Computed values

| formula | method | remark | result |
|---|---|---|---|
| InAsSb (Sb fraction 0.1875)/In$_{0.25}$Al$_{0.75}$As$_{0.3125}$Sb$_{0.6875}$ heterostructure grown on In$_{0.75}$Al$_{0.25}$As(001) | HSE06 with spin–orbit coupling | - | conduction band offset ΔE$_c$ (positive if lower in the first layer) 1.21 eV; valence band offset ΔE$_v$ (positive if lower in the second layer) 0.0391 eV; calculated band gap of the first layer 0.111 eV; calculated band gap of the second layer 1.36 eV |
| AgNbO$_3$/LaScO$_3$ heterostructure grown on GdScO$_3$(001) | a dielectric-dependent hybrid with spin–orbit coupling | this method failed a lab check: barrier for electrons | conduction band offset ΔE$_c$ (positive if lower in the first layer) 3.13 eV |
| SiGe (Ge fraction 0.875)/SiGe (Ge fraction 0.15625) heterostructure grown on Si$_{0.5}$Ge$_{0.5}$(001) | HSE06 with spin–orbit coupling | - | conduction band offset ΔE$_c$ (positive if lower in the first layer) -0.513 eV; valence band offset ΔE$_v$ (positive if lower in the second layer) 0.585 eV; calculated band gap of the first layer 0.777 eV; calculated band gap of the second layer 0.849 eV |
| InAlAs (In fraction 0.8125)/AlAsSb (Sb fraction 0.75) heterostructure grown on In$_{0.875}$Al$_{0.125}$As(001) | HSE06 with spin–orbit coupling | - | conduction band offset ΔE$_c$ (positive if lower in the first layer) 0.994 eV; valence band offset ΔE$_v$ (positive if lower in the second layer) -0.195 eV; calculated band gap of the first layer 0.676 eV; calculated band gap of the second layer 1.47 eV |
| GaAs/AlP heterostructure grown on Al$_{0.5}$Ga$_{0.5}$P(001) | HSE06 with spin–orbit coupling | - | conduction band offset ΔE$_c$ (positive if lower in the first layer) -0.590 eV; valence band offset ΔE$_v$ (positive if lower in the second layer) 1.34 eV; calculated band gap of the first layer 1.48 eV; calculated band gap of the second layer 2.23 eV |
| In$_{0.375}$Ga$_{0.625}$As$_{0.8125}$Sb$_{0.1875}$/Al$_{0.0625}$Ga$_{0.9375}$As$_{0.125}$Sb$_{0.875}$ heterostructure grown on InP(001) | HSE06 with spin–orbit coupling | - | conduction band offset ΔE$_c$ (positive if lower in the first layer) 0.732 eV; valence band offset ΔE$_v$ (positive if lower in the second layer) -0.494 eV; calculated band gap of the first layer 0.505 eV; calculated band gap of the second layer 0.743 eV |
| InGaAs (In fraction 0.375)/InAlP (In fraction 0.9375) heterostructure grown on In$_{0.375}$Ga$_{0.625}$As(001) | HSE06 with spin–orbit coupling | - | conduction band offset ΔE$_c$ (positive if lower in the first layer) 0.347 eV; valence band offset ΔE$_v$ (positive if lower in the second layer) 0.449 eV; calculated band gap of the first layer 0.743 eV; calculated band gap of the second layer 1.54 eV |
| In0.875Ga0.125As/Al0.625Ga0.375As0.25Sb0.75 on In0.375Al0.625As(001) | HSE06 with spin–orbit coupling | - | conduction band offset ΔE$_c$ (positive if lower in the first layer) 1.04 eV; valence band offset ΔE$_v$ (positive if lower in the second layer) -0.319 eV; calculated band gap of the first layer 0.376 eV; calculated band gap of the second layer 1.09 eV |
| InAs/In$_{0.3125}$Al$_{0.6875}$As$_{0.375}$Sb$_{0.625}$ heterostructure grown on InAs(001) | HSE06 with spin–orbit coupling | - | conduction band offset ΔE$_c$ (positive if lower in the first layer) 1.18 eV; valence band offset ΔE$_v$ (positive if lower in the second layer) -0.167 eV; calculated band gap of the first layer 0.300 eV; calculated band gap of the second layer 1.31 eV |
| InGaN (In fraction 0.125)/InGaN (In fraction 0.375) heterostructure grown on In$_{0.125}$Ga$_{0.875}$N(0001) | HSE06 with spin–orbit coupling | - | conduction band offset ΔE$_c$ (positive if lower in the first layer) -0.576 eV; calculated band gap of the first layer 2.69 eV; calculated band gap of the second layer 1.87 eV |
| In0.625Ga0.375As/GaAs0.25Sb0.75 on InP(001) | HSE06 with spin–orbit coupling | - | conduction band offset ΔE$_c$ (positive if lower in the first layer) 0.683 eV; valence band offset ΔE$_v$ (positive if lower in the second layer) -0.585 eV; calculated band gap of the first layer 0.536 eV; calculated band gap of the second layer 0.634 eV |
| In0.6875Ga0.3125As0.75P0.25/In0.3125Al0.6875As on InP(001) | HSE06 with spin–orbit coupling | - | conduction band offset ΔE$_c$ (positive if lower in the first layer) 0.777 eV; valence band offset ΔE$_v$ (positive if lower in the second layer) 0.209 eV; calculated band gap of the first layer 0.723 eV; calculated band gap of the second layer 1.71 eV |
| NaSbO$_3$/BiAlO$_3$ heterostructure grown on La$_{0.5}$Y$_{0.5}$AlO$_3$(001) | a dielectric-dependent hybrid with spin–orbit coupling | this method failed a lab check: barrier for electrons | conduction band offset ΔE$_c$ (positive if lower in the first layer) 0.762 eV |
| La$_{0.5}$Bi$_{0.5}$Al$_{0.75}$Sc$_{0.25}$O$_3$/NaSbO$_3$ heterostructure grown on PbTiO$_3$(001) | a dielectric-dependent hybrid with spin–orbit coupling | this method failed a lab check: barrier for electrons | conduction band offset ΔE$_c$ (positive if lower in the first layer) -2.15 eV |
| CdTe/Zn0.125Cd0.25Mg0.625Te on CdTe(001) | HSE06 with spin–orbit coupling | - | conduction band offset ΔE$_c$ (positive if lower in the first layer) 0.606 eV; valence band offset ΔE$_v$ (positive if lower in the second layer) 0.371 eV; calculated band gap of the first layer 1.27 eV; calculated band gap of the second layer 2.24 eV |
| ZnO/Mg$_{0.125}$Cd$_{0.25}$Zn$_{0.625}$O heterostructure grown on Cd$_{0.25}$Zn$_{0.75}$O(0001) | HSE06 with spin–orbit coupling | - | conduction band offset ΔE$_c$ (positive if lower in the first layer) -0.302 eV; calculated band gap of the first layer 2.47 eV; calculated band gap of the second layer 2.10 eV |